Relaxed structures from a DFT study of Co substituting for Si at the (131) twin boundary in C54 TiSi2

They can include metastable forms and reference structures, such as a clean host or a free molecule. Learned potentials proposed many of the starting structures, and made any amorphous part.

A periodic cell (CoSi95Ti48), relaxed in r2SCAN with the first 24 atoms held:
144
Lattice="6.2638 7.4844 0 -3.5063 7.4844 0 0 0 27.4326" pbc="T T T"
Ti 1.402 2.964 0.413
Si 0.336 5.353 0.404
Si -0.906 8.06 0.448
Si 3.979 8.061 0.448
Ti 2.78 10.448 0.413
Si 1.715 12.837 0.404
Si 0.205 0.773 0.925
Si 1.583 8.257 0.925
Ti -2.142 5.871 0.962
Ti 2.743 5.87 0.962
Si -1.057 3.393 1.124
Si 0.322 10.877 1.124
Si 1.327 4.375 25.55
Ti 0.109 6.912 25.626
Ti 4.994 6.912 25.626
Si 2.706 11.86 25.55
Si -0.995 9.371 25.68
Si 3.89 9.371 25.68
Si -2.344 6.435 25.895
Si 2.541 6.435 25.895
Si 0.037 1.687 26.008
Si 1.417 9.171 26.008
Ti -1.098 4.062 26.09
Ti 0.281 11.545 26.09
Ti 0.246 6.961 2.624
Ti 5.13 6.961 2.623
Si 1.447 4.488 2.731
Si -0.93 9.419 2.666
Si 3.955 9.419 2.666
Si 2.825 11.972 2.731
Ti 0.141 2.359 3.237
Si -1.004 4.818 3.236
Si 3.88 4.817 3.238
Ti 1.52 9.843 3.238
Si -2.204 7.351 3.3
Si 2.682 7.352 3.302
Ti 2.591 3.492 4.995
Si 1.412 5.967 4.972
Si 0.26 8.493 5.016
Si 5.144 8.494 5.012
Ti 3.969 10.974 4.99
Si 2.79 13.449 4.967
Ti -1.033 6.353 5.546
Ti 3.853 6.355 5.549
Si -2.188 8.826 5.514
Si 2.696 8.829 5.521
Si 0.147 3.873 5.577
Si 1.528 11.357 5.581
Si -1.136 2.459 7.222
Si 0.248 9.948 7.229
Si -2.299 4.994 7.3
Si 2.586 5.004 7.308
Ti -3.463 7.474 7.267
Ti 1.422 7.476 7.275
Ti 1.305 2.859 7.837
Si 0.138 5.339 7.815
Si 1.522 12.824 7.811
Si -1.026 7.864 7.875
Si 3.864 7.867 7.887
Ti 2.686 10.341 7.856
Si -2.298 6.449 9.527
Ti 0.249 11.478 9.546
Si 0.027 1.488 9.57
Ti -1.135 3.968 9.553
Si 2.582 6.462 9.552
Si 1.406 8.981 9.589
Si 1.308 4.352 10.146
Ti 0.137 6.84 10.149
Ti 5.026 6.833 10.139
Si -1.042 9.344 10.065
Si 3.839 9.315 10.102
Si 2.689 11.858 10.16
Si 0.024 2.964 11.879
Si -1.134 5.533 11.942
Ti -2.252 7.971 11.852
Si 1.399 10.542 11.902
Si 3.744 5.57 11.982
Ti 2.597 8.017 11.971
Si 0.157 8.465 12.209
Si 1.328 5.746 12.291
Si 5.082 8.33 12.314
Ti 2.445 3.37 12.41
Ti 3.845 10.85 12.397
Si 2.713 13.296 12.381
Si 1.046 1.983 14.146
Ti -0.004 4.48 14.137
Ti 1.346 12.044 14.145
Si -1.274 6.883 14.15
Si 3.86 6.92 14.19
Si 2.41 9.696 14.166
Co 2.707 14.802 14.188
Si 1.185 6.745 14.564
Ti 0.049 9.116 14.702
Ti 4.837 9.274 14.712
Si 3.785 11.81 14.779
Si 2.439 4.089 14.852
Si 3.688 5.586 16.339
Ti 2.515 8.059 16.303
Si -1.168 5.581 16.4
Ti -2.326 8.042 16.382
Si -0.05 3.025 16.473
Si 1.318 10.544 16.461
Si 4.992 7.628 16.842
Ti 1.256 5.15 16.931
Si 3.761 10.211 16.949
Ti 2.627 12.677 16.917
Si 0.107 7.641 17.007
Si -1.104 10.181 16.962
Si -0.041 1.52 18.646
Ti -1.206 4.008 18.715
Si -2.381 6.488 18.72
Si 2.514 6.502 18.699
Si 1.349 9.024 18.678
Ti 0.173 11.5 18.712
Si 0.073 6.146 19.22
Si 4.953 6.165 19.2
Ti -1.094 8.625 19.235
Ti 3.79 8.636 19.234
Si 1.235 3.608 19.284
Si 2.614 11.113 19.278
Si 2.507 5.021 20.92
Si 3.89 12.503 20.932
Ti 1.331 7.487 20.978
Ti 6.214 7.484 20.975
Si 0.168 9.958 21.009
Si 5.055 9.958 21.005
Si 1.234 2.128 21.508
Ti 0.07 4.615 21.543
Si 2.617 9.617 21.503
Ti 1.446 12.103 21.536
Si -1.111 7.095 21.573
Si 3.776 7.096 21.568
Ti 2.506 3.474 23.239
Si 0.158 8.479 23.244
Si 5.043 8.477 23.245
Ti 3.885 10.958 23.24
Si 1.352 5.963 23.274
Si 2.731 13.444 23.274
Si 0.06 3.083 23.832
Si -1.079 5.601 23.769
Si 3.804 5.604 23.766
Si 1.438 10.57 23.831
Ti -2.279 8.096 23.863
Ti 2.607 8.098 23.863

A periodic cell (CoSi95Ti48, net moment 0.4 μB), relaxed in r2SCAN with the first 24 atoms held:
144
Lattice="6.2638 7.4844 0 -3.5063 7.4844 0 0 0 27.4326" pbc="T T T"
Ti 1.402 2.964 0.413
Si 0.336 5.353 0.404
Si -0.906 8.06 0.448
Si 3.979 8.061 0.448
Ti 2.78 10.448 0.413
Si 1.715 12.837 0.404
Si 0.205 0.773 0.925
Si 1.583 8.257 0.925
Ti -2.142 5.871 0.962
Ti 2.743 5.87 0.962
Si -1.057 3.393 1.124
Si 0.322 10.877 1.124
Si 1.327 4.375 25.55
Ti 0.109 6.912 25.626
Ti 4.994 6.912 25.626
Si 2.706 11.86 25.55
Si -0.995 9.371 25.68
Si 3.89 9.371 25.68
Si -2.344 6.435 25.895
Si 2.541 6.435 25.895
Si 0.037 1.687 26.008
Si 1.417 9.171 26.008
Ti -1.098 4.062 26.09
Ti 0.281 11.545 26.09
Ti 0.246 6.963 2.62
Ti 5.132 6.963 2.621
Si 1.447 4.49 2.729
Si -0.929 9.421 2.664
Si 3.956 9.422 2.665
Si 2.827 11.976 2.731
Ti 0.144 2.362 3.233
Si -1.002 4.821 3.233
Si 3.882 4.821 3.232
Ti 1.522 9.848 3.232
Si -2.202 7.355 3.296
Si 2.682 7.355 3.295
Ti 2.593 3.497 4.986
Si 1.415 5.971 4.962
Si 0.263 8.501 5.008
Si 5.148 8.501 5.009
Ti 3.973 10.984 4.99
Si 2.796 13.46 4.966
Ti -1.027 6.363 5.541
Ti 3.856 6.363 5.536
Si -2.185 8.834 5.51
Si 2.702 8.835 5.506
Si 0.152 3.88 5.574
Si 1.53 11.367 5.568
Si -1.128 2.469 7.222
Si 0.252 9.955 7.212
Si -2.291 5.014 7.298
Si 2.593 5.007 7.291
Ti -3.457 7.486 7.268
Ti 1.428 7.482 7.253
Ti 1.311 2.864 7.832
Si 0.149 5.352 7.81
Ti 2.694 10.357 7.827
Si 1.526 12.837 7.798
Si -1.013 7.873 7.869
Si 3.861 7.876 7.87
Ti -1.127 3.99 9.537
Si -2.289 6.476 9.542
Si 2.589 6.452 9.519
Ti 0.253 11.491 9.531
Si 0.037 1.509 9.578
Si 1.411 8.99 9.55
Si 1.314 4.364 10.13
Ti 5.03 6.85 10.133
Si -1.036 9.35 10.061
Si 3.867 9.351 10.093
Si 2.697 11.863 10.129
Ti 0.147 6.854 10.165
Ti 2.58 7.985 11.817
Si 1.423 10.531 11.819
Si 0.01 2.986 11.891
Ti -2.257 8.018 11.9
Si -1.143 5.561 11.976
Si 3.761 5.614 12.023
Si 0.18 8.5 12.22
Si 1.341 5.733 12.309
Si 5.018 8.347 12.313
Si 2.717 13.26 12.319
Ti 2.47 3.392 12.367
Ti 3.835 10.873 12.399
Co 3.606 7.221 13.986
Si 1.053 2.141 14.128
Ti -0.028 4.518 14.142
Si 2.461 9.405 14.104
Ti 1.377 11.943 14.099
Si -1.189 6.899 14.168
Si 1.288 6.764 14.555
Si 2.371 14.227 14.625
Ti -0.002 9.123 14.705
Si 2.442 4.094 14.82
Ti 4.944 9.154 14.777
Si 3.796 11.539 14.855
Si 3.7 5.781 16.028
Ti -2.386 8.027 16.303
Si -1.206 5.569 16.351
Ti 2.497 8.05 16.394
Si 1.3 10.512 16.447
Si -0.054 3.047 16.484
Ti 1.259 5.175 16.906
Si -1.125 10.184 16.942
Ti 2.599 12.63 16.929
Si 0.06 7.636 17.005
Si 4.966 7.631 17.049
Si 3.76 10.177 16.971
Si -0.033 1.53 18.696
Ti -1.213 4.003 18.72
Si -2.384 6.481 18.71
Si 2.519 6.475 18.695
Si 1.341 9.012 18.685
Ti 0.168 11.481 18.709
Si 0.071 6.149 19.212
Si 4.95 6.139 19.212
Si 1.236 3.624 19.274
Ti -1.096 8.621 19.255
Ti 3.788 8.618 19.26
Si 2.603 11.1 19.288
Si 2.507 5.009 20.931
Si 3.883 12.497 20.93
Ti 1.33 7.477 20.98
Ti 6.214 7.478 20.984
Si 0.167 9.949 21.02
Si 5.051 9.953 21.02
Si 1.234 2.124 21.513
Ti 0.066 4.61 21.544
Si 2.613 9.607 21.517
Ti 1.443 12.093 21.547
Si -1.111 7.087 21.575
Si 3.774 7.084 21.576
Ti 2.504 3.472 23.242
Si 0.157 8.475 23.244
Si 5.041 8.472 23.248
Ti 3.883 10.955 23.245
Si 1.352 5.958 23.275
Si 2.731 13.442 23.276
Si 0.058 3.08 23.834
Si -1.081 5.599 23.77
Si 3.804 5.6 23.77
Si 1.437 10.565 23.835
Ti -2.279 8.094 23.865
Ti 2.605 8.094 23.867

A periodic cell (CoSi95Ti48, net moment 1.3 μB), relaxed in r2SCAN with the first 24 atoms held:
144
Lattice="6.2638 7.4844 0 -3.5063 7.4844 0 0 0 27.4326" pbc="T T T"
Ti 1.402 2.964 0.413
Si 0.336 5.353 0.404
Si -0.906 8.06 0.448
Si 3.979 8.061 0.448
Ti 2.78 10.448 0.413
Si 1.715 12.837 0.404
Si 0.205 0.773 0.925
Si 1.583 8.257 0.925
Ti -2.142 5.871 0.962
Ti 2.743 5.87 0.962
Si -1.057 3.393 1.124
Si 0.322 10.877 1.124
Si 1.327 4.375 25.55
Ti 0.109 6.912 25.626
Ti 4.994 6.912 25.626
Si 2.706 11.86 25.55
Si -0.995 9.371 25.68
Si 3.89 9.371 25.68
Si -2.344 6.435 25.895
Si 2.541 6.435 25.895
Si 0.037 1.687 26.008
Si 1.417 9.171 26.008
Ti -1.098 4.062 26.09
Ti 0.281 11.545 26.09
Ti 0.246 6.971 2.63
Ti 5.13 6.968 2.624
Si 1.447 4.498 2.738
Si -0.929 9.428 2.672
Si 3.955 9.426 2.667
Si 2.825 11.98 2.733
Ti 0.141 2.369 3.237
Si -1.003 4.826 3.235
Si 3.881 4.825 3.239
Ti 1.521 9.852 3.238
Si -2.203 7.36 3.3
Si 2.683 7.36 3.304
Ti 2.594 3.508 5.001
Si 1.415 5.982 4.975
Si 0.263 8.512 5.023
Si 5.146 8.51 5.016
Ti 3.969 10.989 4.995
Si 2.79 13.463 4.97
Ti -1.032 6.372 5.546
Si -2.184 8.843 5.513
Si 2.699 8.842 5.518
Si 0.148 3.89 5.574
Ti 3.855 6.373 5.555
Si 1.528 11.372 5.588
Si -1.133 2.484 7.222
Si 0.254 9.964 7.242
Si -2.3 5.016 7.308
Si 2.588 5.03 7.309
Ti -3.459 7.494 7.267
Ti 1.43 7.508 7.285
Ti 1.311 2.886 7.833
Si 0.144 5.374 7.801
Si 1.524 12.849 7.832
Si -1.019 7.887 7.881
Si 3.869 7.892 7.878
Ti 2.686 10.357 7.862
Si 0.018 1.513 9.545
Ti -1.122 4.016 9.531
Si -2.295 6.463 9.538
Si 2.602 6.516 9.555
Ti 0.255 11.502 9.574
Si 1.429 9.132 9.797
Si -1.076 9.374 10.04
Si 1.315 4.405 10.124
Ti 0.154 6.881 10.142
Si 3.851 9.368 10.096
Ti 5.041 6.866 10.164
Si 2.678 11.808 10.211
Si 0.047 3.09 11.84
Si 3.825 5.473 11.929
Ti -2.236 8.044 11.912
Si -1.112 5.602 11.955
Ti 2.676 8.01 11.96
Co 1.401 10.559 12.012
Si 0.219 8.619 12.053
Si 5.109 8.517 12.186
Si 1.371 5.781 12.273
Si 2.735 13.242 12.284
Ti 2.425 3.402 12.382
Ti 3.907 10.9 12.371
Si 1.044 2.116 14.127
Ti -0.009 4.532 14.122
Si 2.442 9.68 14.067
Si -1.205 6.932 14.152
Si 3.707 6.885 14.154
Ti 1.378 12.031 14.167
Si 1.198 6.768 14.54
Ti 0.033 9.147 14.592
Si 2.592 14.225 14.618
Ti 4.905 9.112 14.677
Si 2.439 4.122 14.831
Si 3.837 11.596 14.841
Ti -2.369 8.014 16.349
Ti 2.52 8.031 16.288
Si -0.06 3.002 16.442
Si -1.187 5.571 16.362
Si 3.693 5.565 16.385
Si 1.316 10.485 16.433
Ti 1.244 5.137 16.925
Si -1.114 10.153 16.921
Si 3.768 10.158 16.938
Ti 2.622 12.619 16.941
Si 0.088 7.637 16.97
Si 4.963 7.625 16.999
Si -0.034 1.508 18.673
Ti -1.21 3.985 18.697
Si -2.386 6.468 18.718
Si 2.498 6.469 18.711
Si 1.349 8.995 18.659
Ti 0.168 11.466 18.691
Si 0.063 6.133 19.205
Si 4.944 6.131 19.213
Ti -1.091 8.605 19.233
Ti 3.789 8.604 19.244
Si 1.233 3.597 19.271
Si 2.61 11.079 19.275
Si 2.509 5.002 20.916
Si 3.886 12.486 20.923
Ti 1.328 7.47 20.971
Ti 6.213 7.469 20.975
Si 0.166 9.945 21.001
Si 5.052 9.944 21.006
Si 1.236 2.115 21.505
Ti 0.069 4.603 21.535
Si 2.613 9.6 21.507
Ti 1.447 12.085 21.54
Si -1.111 7.08 21.573
Si 3.773 7.078 21.576
Ti 2.505 3.465 23.235
Si 0.159 8.469 23.24
Si 5.044 8.469 23.241
Ti 3.884 10.949 23.238
Si 1.354 5.953 23.269
Si 2.733 13.437 23.27
Si 0.06 3.077 23.832
Si -1.078 5.594 23.768
Si 3.806 5.594 23.769
Si 1.438 10.561 23.832
Ti -2.278 8.09 23.863
Ti 2.607 8.09 23.863

A periodic cell (CoSi95Ti48, net moment 1.2 μB), relaxed in r2SCAN with the first 24 atoms held:
144
Lattice="6.2638 7.4844 0 -3.5063 7.4844 0 0 0 27.4326" pbc="T T T"
Ti 1.402 2.964 0.413
Si 0.336 5.353 0.404
Si -0.906 8.06 0.448
Si 3.979 8.061 0.448
Ti 2.78 10.448 0.413
Si 1.715 12.837 0.404
Si 0.205 0.773 0.925
Si 1.583 8.257 0.925
Ti -2.142 5.871 0.962
Ti 2.743 5.87 0.962
Si -1.057 3.393 1.124
Si 0.322 10.877 1.124
Si 1.327 4.375 25.55
Ti 0.109 6.912 25.626
Ti 4.994 6.912 25.626
Si 2.706 11.86 25.55
Si -0.995 9.371 25.68
Si 3.89 9.371 25.68
Si -2.344 6.435 25.895
Si 2.541 6.435 25.895
Si 0.037 1.687 26.008
Si 1.417 9.171 26.008
Ti -1.098 4.062 26.09
Ti 0.281 11.545 26.09
Ti 0.278 6.973 2.624
Ti 5.164 6.973 2.626
Si 1.477 4.5 2.732
Si -0.9 9.431 2.669
Si 3.988 9.431 2.671
Si 2.858 11.985 2.735
Ti 0.177 2.379 3.222
Si -0.965 4.836 3.221
Si 3.921 4.835 3.217
Ti 1.556 9.862 3.217
Si -2.167 7.368 3.284
Si 2.717 7.368 3.281
Ti 2.66 3.523 4.981
Si 1.484 5.996 4.959
Si 0.331 8.521 4.999
Si 5.218 8.528 5.009
Ti 4.041 11.011 4.988
Si 2.865 13.487 4.966
Ti -0.955 6.392 5.526
Ti 3.927 6.395 5.515
Si -2.11 8.867 5.493
Si 2.774 8.868 5.485
Si 1.598 11.394 5.547
Si 0.223 3.914 5.561
Si -1.019 2.517 7.212
Ti 1.526 7.524 7.236
Si 0.35 9.991 7.197
Si -2.185 5.054 7.294
Si 2.693 5.054 7.28
Ti -3.352 7.53 7.252
Ti 1.425 2.919 7.819
Si 0.264 5.404 7.8
Si -0.913 7.916 7.843
Si 3.968 7.917 7.832
Ti 2.795 10.398 7.798
Si 1.633 12.889 7.774
Si 0.169 1.585 9.545
Ti -0.984 4.07 9.531
Si -2.158 6.534 9.52
Si 2.719 6.525 9.496
Si 1.544 9.035 9.533
Ti 0.367 11.508 9.475
Si 4 9.43 10.019
Ti 5.167 6.936 10.126
Si -0.893 9.395 10.05
Si 2.82 11.926 10.105
Ti 0.283 6.915 10.174
Si 1.474 4.55 10.3
Si 3.828 5.508 11.725
Si 1.501 10.539 11.73
Si 0.125 3.177 11.812
Ti -2.067 8.048 11.841
Ti 2.851 8.061 11.782
Si -0.917 5.596 12.031
Si 5.276 8.561 12.254
Si 2.775 13.293 12.31
Ti 2.567 3.298 12.374
Si 0.441 8.36 12.366
Ti 3.91 10.902 12.381
Co 1.814 5.803 12.751
Si 0.883 2.028 14.042
Si 2.255 9.479 14.009
Si 3.396 6.913 14.142
Ti 1.24 11.957 14.076
Ti -0.17 4.444 14.191
Si -1.363 6.874 14.161
Si 0.997 6.677 14.726
Ti -0.165 9.096 14.734
Ti 4.727 9.054 14.726
Si 2.38 14.144 14.674
Si 2.27 4.145 14.774
Si 3.669 11.496 14.861
Si -1.332 5.503 16.38
Si 3.556 5.519 16.351
Ti -2.512 7.965 16.351
Ti 2.378 7.979 16.388
Si 1.189 10.446 16.441
Si -0.199 2.947 16.464
Ti 1.105 5.086 16.978
Si -0.061 7.574 17.037
Si 4.827 7.57 17.039
Si -1.254 10.114 16.956
Si 3.637 10.114 16.969
Ti 2.481 12.575 16.957
Si -0.14 1.479 18.685
Ti -1.317 3.95 18.715
Si -2.49 6.43 18.729
Si 2.397 6.433 18.729
Si 1.238 8.972 18.68
Ti 0.061 11.443 18.698
Si -0.04 6.101 19.237
Si 4.849 6.102 19.237
Si 1.129 3.57 19.299
Ti -1.201 8.575 19.268
Ti 3.684 8.573 19.272
Si 2.504 11.055 19.299
Si 2.436 4.979 20.931
Si 3.814 12.464 20.933
Ti 6.145 7.446 20.987
Ti 1.261 7.451 20.984
Si 0.096 9.921 21.012
Si 4.981 9.918 21.018
Si 1.169 2.097 21.528
Si 2.548 9.585 21.529
Ti -0.001 4.579 21.56
Si -1.177 7.058 21.592
Si 3.707 7.057 21.594
Ti 1.377 12.065 21.559
Ti 2.47 3.454 23.243
Si 0.122 8.457 23.247
Si 5.007 8.458 23.247
Ti 3.849 10.938 23.246
Si 1.316 5.94 23.276
Si 2.694 13.424 23.277
Si 0.027 3.068 23.845
Si -1.111 5.587 23.779
Si 3.774 5.587 23.779
Si 1.405 10.552 23.844
Ti -2.311 8.082 23.873
Ti 2.573 8.082 23.874

A periodic cell (CoSi95Ti48, net moment 1.3 μB), relaxed in r2SCAN with the first 24 atoms held:
144
Lattice="6.2638 7.4844 0 -3.5063 7.4844 0 0 0 27.4326" pbc="T T T"
Ti 1.402 2.964 0.413
Si 0.336 5.353 0.404
Si -0.906 8.06 0.448
Si 3.979 8.061 0.448
Ti 2.78 10.448 0.413
Si 1.715 12.837 0.404
Si 0.205 0.773 0.925
Si 1.583 8.257 0.925
Ti -2.142 5.871 0.962
Ti 2.743 5.87 0.962
Si -1.057 3.393 1.124
Si 0.322 10.877 1.124
Si 1.327 4.375 25.55
Ti 0.109 6.912 25.626
Ti 4.994 6.912 25.626
Si 2.706 11.86 25.55
Si -0.995 9.371 25.68
Si 3.89 9.371 25.68
Si -2.344 6.435 25.895
Si 2.541 6.435 25.895
Si 0.037 1.687 26.008
Si 1.417 9.171 26.008
Ti -1.098 4.062 26.09
Ti 0.281 11.545 26.09
Ti 0.256 6.975 2.627
Ti 5.14 6.974 2.624
Si 1.454 4.504 2.735
Si -0.92 9.433 2.671
Si 3.965 9.432 2.67
Si 2.835 11.987 2.733
Ti 0.153 2.377 3.231
Si -0.991 4.834 3.227
Si 3.892 4.833 3.227
Ti 1.532 9.862 3.23
Si -2.192 7.368 3.29
Si 2.693 7.368 3.292
Ti 2.612 3.521 4.99
Si 1.437 5.997 4.967
Si 0.284 8.527 5.012
Si 5.166 8.525 5.013
Ti 3.993 11.007 4.988
Si 2.815 13.485 4.968
Ti -1.005 6.391 5.538
Ti 3.876 6.391 5.539
Si -2.162 8.86 5.502
Si 2.723 8.862 5.509
Si 0.171 3.912 5.574
Si 1.551 11.394 5.566
Si -1.098 2.494 7.211
Si 0.286 9.992 7.215
Si -2.257 5.041 7.295
Si 2.624 5.059 7.304
Ti -3.423 7.523 7.267
Ti 1.459 7.52 7.263
Ti 1.348 2.909 7.814
Si 0.186 5.399 7.81
Ti 2.725 10.385 7.824
Si 1.559 12.881 7.792
Si -0.982 7.914 7.86
Si 3.891 7.893 7.896
Si 0.078 1.566 9.546
Ti -1.088 4.033 9.521
Si -2.229 6.528 9.535
Ti 0.285 11.531 9.503
Si 1.453 9.04 9.569
Si 2.661 6.463 9.684
Si 1.347 4.423 10.14
Ti 5.109 6.914 10.124
Si -1.004 9.42 10.052
Si 3.891 9.388 10.065
Si 2.746 11.924 10.089
Ti 0.188 6.916 10.178
Si 0.046 3.091 11.821
Si 1.398 10.861 11.795
Co 3.768 5.622 11.948
Ti -2.163 8.069 11.877
Ti 2.705 8.06 11.883
Si -1.123 5.604 11.977
Si 5.156 8.461 12.23
Si 0.303 8.664 12.174
Si 1.415 5.787 12.34
Si 2.672 13.309 12.283
Ti 2.451 3.417 12.409
Ti 3.862 10.893 12.371
Si 3.654 6.837 14.039
Si 2.352 9.58 14.047
Si 0.985 2.072 14.112
Ti -0.053 4.495 14.13
Ti 1.341 11.997 14.141
Si -1.271 6.904 14.151
Si 1.104 6.703 14.654
Ti -0.045 9.091 14.698
Ti 4.84 9.076 14.7
Si 2.525 14.177 14.683
Si 3.785 11.549 14.844
Si 2.393 4.059 14.86
Ti 2.486 7.982 16.308
Si -0.103 2.972 16.446
Si -1.232 5.528 16.375
Si 3.656 5.543 16.356
Ti -2.406 7.983 16.364
Si 1.276 10.451 16.454
Ti 1.204 5.106 16.944
Si 3.724 10.124 16.943
Si 0.047 7.596 17.013
Si 4.923 7.588 17.015
Si -1.159 10.13 16.952
Ti 2.58 12.581 16.953
Si -0.064 1.487 18.682
Ti -1.243 3.957 18.704
Si -2.415 6.439 18.727
Si 2.469 6.446 18.718
Si 1.316 8.973 18.681
Ti 0.138 11.446 18.705
Si 0.034 6.105 19.223
Si 4.917 6.111 19.22
Si 1.201 3.579 19.285
Ti -1.124 8.579 19.255
Ti 3.76 8.58 19.255
Si 2.58 11.062 19.286
Si 2.487 4.985 20.925
Si 3.865 12.467 20.929
Ti 1.309 7.452 20.98
Ti 6.193 7.452 20.981
Si 0.146 9.926 21.011
Si 5.031 9.927 21.012
Si 1.216 2.099 21.516
Ti 0.048 4.585 21.55
Si 2.594 9.582 21.52
Ti 1.426 12.069 21.549
Si -1.131 7.062 21.584
Si 3.754 7.062 21.583
Ti 2.494 3.456 23.241
Si 0.148 8.46 23.245
Si 5.033 8.458 23.245
Ti 3.873 10.939 23.242
Si 1.343 5.944 23.274
Si 2.722 13.427 23.274
Si 0.05 3.069 23.838
Si -1.088 5.586 23.774
Si 3.797 5.586 23.774
Si 1.428 10.554 23.838
Ti -2.288 8.083 23.867
Ti 2.597 8.084 23.868

A periodic cell (CoSi95Ti48, net moment 1.9 μB), relaxed in r2SCAN with the first 24 atoms held:
144
Lattice="6.2638 7.4844 0 -3.5063 7.4844 0 0 0 27.4326" pbc="T T T"
Ti 1.402 2.964 0.413
Si 0.336 5.353 0.404
Si -0.906 8.06 0.448
Si 3.979 8.061 0.448
Ti 2.78 10.448 0.413
Si 1.715 12.837 0.404
Si 0.205 0.773 0.925
Si 1.583 8.257 0.925
Ti -2.142 5.871 0.962
Ti 2.743 5.87 0.962
Si -1.057 3.393 1.124
Si 0.322 10.877 1.124
Si 1.327 4.375 25.55
Ti 0.109 6.912 25.626
Ti 4.994 6.912 25.626
Si 2.706 11.86 25.55
Si -0.995 9.371 25.68
Si 3.89 9.371 25.68
Si -2.344 6.435 25.895
Si 2.541 6.435 25.895
Si 0.037 1.687 26.008
Si 1.417 9.171 26.008
Ti -1.098 4.062 26.09
Ti 0.281 11.545 26.09
Ti 0.246 6.969 2.624
Ti 5.131 6.969 2.624
Si 1.447 4.497 2.732
Si -0.929 9.427 2.667
Si 3.957 9.427 2.667
Si 2.826 11.981 2.732
Ti 0.143 2.37 3.236
Si -1.003 4.826 3.232
Si 3.882 4.826 3.231
Ti 1.522 9.854 3.235
Si -2.202 7.362 3.297
Si 2.683 7.362 3.297
Ti 2.594 3.51 4.991
Si 1.415 5.985 4.967
Si 0.262 8.513 5.012
Si 5.148 8.512 5.013
Ti 3.973 10.994 4.99
Si 2.794 13.469 4.967
Ti -1.029 6.375 5.542
Ti 3.856 6.375 5.54
Si -2.184 8.848 5.511
Si 2.701 8.847 5.509
Si 0.151 3.894 5.573
Si 1.531 11.378 5.572
Si -1.127 2.488 7.215
Si 0.25 9.973 7.214
Si -2.292 5.027 7.299
Si 2.593 5.029 7.301
Ti -3.455 7.502 7.268
Ti 1.428 7.502 7.268
Ti 1.312 2.888 7.839
Si 0.147 5.372 7.806
Ti 2.691 10.37 7.834
Si 1.526 12.856 7.804
Si -1.016 7.895 7.873
Si 3.869 7.892 7.87
Ti -1.124 4.017 9.533
Si -2.29 6.497 9.534
Si 2.595 6.495 9.533
Ti 0.251 11.501 9.529
Si 0.023 1.528 9.566
Si 1.4 9.014 9.563
Si 1.321 4.404 10.139
Si -1.05 9.377 10.071
Si 3.838 9.373 10.059
Si 2.696 11.886 10.126
Ti 0.148 6.871 10.158
Ti 5.031 6.873 10.156
Si 0.05 3.096 11.845
Si 1.42 10.576 11.841
Ti -2.24 8.043 11.913
Ti 2.644 8.055 11.9
Si -1.136 5.583 11.977
Si 3.739 5.585 11.973
Si 0.208 8.514 12.177
Si 5.095 8.517 12.191
Si 1.343 5.794 12.329
Si 2.71 13.267 12.299
Ti 2.468 3.416 12.423
Ti 3.849 10.894 12.383
Si 1.025 2.106 14.141
Ti -0.025 4.507 14.141
Si 2.407 9.599 14.133
Ti 1.334 11.988 14.124
Si -1.239 6.876 14.16
Si 3.634 6.896 14.157
Si 2.515 14.165 14.639
Si 1.151 6.679 14.682
Ti 0.005 9.063 14.657
Ti 4.874 9.084 14.679
Si 3.802 11.568 14.848
Si 2.434 3.931 15.022
Ti -2.421 7.963 16.295
Ti 2.495 7.986 16.346
Si -0.01 2.957 16.439
Si 3.68 5.522 16.378
Si -1.203 5.551 16.387
Si 1.221 10.478 16.455
Si 3.756 10.144 16.925
Ti 1.221 5.141 16.959
Si 4.937 7.598 16.998
Si 0.028 7.719 17.011
Co -1.116 10.024 17.041
Ti 2.606 12.59 16.95
Si -0.022 1.495 18.643
Ti -1.21 3.97 18.703
Si -2.389 6.452 18.715
Si 2.497 6.461 18.732
Si 1.33 9.007 18.668
Ti 0.197 11.5 18.709
Si 1.261 3.544 19.147
Si 0.06 6.122 19.204
Si 4.956 6.146 19.226
Ti 3.788 8.601 19.241
Ti -1.1 8.573 19.283
Si 2.618 11.082 19.276
Si 2.5 4.987 20.901
Si 3.888 12.479 20.93
Ti 1.325 7.463 20.978
Ti 6.218 7.47 20.985
Si 5.055 9.936 21.009
Si 0.17 9.952 21.006
Si 1.236 2.125 21.5
Ti 0.066 4.594 21.539
Si 2.616 9.594 21.508
Ti 1.448 12.088 21.544
Si -1.111 7.07 21.586
Si 3.771 7.07 21.579
Ti 2.503 3.466 23.234
Si 0.156 8.468 23.244
Si 5.042 8.47 23.237
Ti 3.884 10.947 23.238
Si 1.351 5.951 23.269
Si 2.731 13.435 23.277
Si 0.06 3.074 23.835
Si -1.081 5.59 23.774
Si 3.802 5.594 23.77
Si 1.437 10.56 23.833
Ti -2.279 8.087 23.866
Ti 2.605 8.089 23.865
